Calculated properties

We ran DFT (r2SCAN) on the P-4m2 phase of Si3Ge with lead substituted for 2.08% of its silicon atoms (7.5×10²⁰ dopants per cm³) (ordered alloy, periodic array of neutral dopants, site beside 2 Si and 2 Ge, at the undoped r2SCAN lattice, site symmetry mm2, no spin-orbit coupling) (remark: not checked against measurements; another form is close in energy, and other methods may prefer it) and found that its energy of the conduction valley at 0.33 of the way from Γ to Z relative to the band edge in the undoped host is 0.189 eV and its shift on doping of the conduction valley located 0.33 of the way from Γ to Z relative to the conduction band minimum is -0.012 eV.